Q: What does HISS give for substitutional platinum on the aluminum site in α-alumina (net spin 2 μB at charge -1 and 1 μB at charge -2) (remark: one charge is never the lowest (negative U); such barriers missed their lab check, and real ones can be far lower)?
A: The Marcus electron-capture barrier, q = -1 is 0.03 eV.